C2H2 adsorbed on Rh(111) precovered with 11.9 O per nm² (1.01 nm² cell) was studied in rev-vdW-DF2 (remark: the layer rearranges into a higher form than its reference, and a lower one may exist), where its minimum adsorbate–surface C–Rh distance equals 2.02 angstrom, its adsorbate C–H bond length equals 1.09 angstrom and its internal C-C bond length of the adsorbate equals 1.38 angstrom.